When InSeS in P21/c (at 300 K) is calculated with r2SCAN+rVV10, the κ$_{L}$ ∥ a (within one 100 nm grain) is 1.7 W/mK, the lattice thermal conductivity along the b axis within a single 100 nm grain is 1.0 W/mK and the intragrain lattice thermal conductivity along c for a grain size of 100 nm is 1.6 W/mK.
We ran DFT-r2SCAN on ordered Ge$_{0.5}$Si$_{0.5}$S$_{2}$ in I$\bar{4}$ (at 600 K) and found that its κ$_{L}$ ∥ a (within one 100 nm grain) is 2.9 W/mK, its lattice thermal conductivity along the b axis within a single 100 nm grain is 2.9 W/mK and its intragrain lattice thermal conductivity along c for a grain size of 100 nm is 3.4 W/mK.
When Ruddlesden-Popper SrLa2Al2O7 in I4/mmm (at 600 K) is calculated with DFT-r2SCAN, the κ$_{L}$ ∥ a (within one 100 nm grain) is 4.1 W/mK, the lattice thermal conductivity along the b axis within a single 100 nm grain is 4.1 W/mK and the intragrain lattice thermal conductivity along c for a grain size of 100 nm is 3.0 W/mK.
When Mg2MnSnO6 in R3 (at 300 K) is calculated with r2SCAN+U, the κ$_{L}$ ∥ a (within one 100 nm grain) is 7.3 W/mK, the lattice thermal conductivity along the b axis within a single 100 nm grain is 7.3 W/mK and the intragrain lattice thermal conductivity along c for a grain size of 100 nm is 7.6 W/mK.